Formula	Symmetry	Functional	Remark	Highest Γ-point phonon frequency [1/cm]
Ca3PbS4	P4/mmm	PBEsol	without LO-TO splitting	275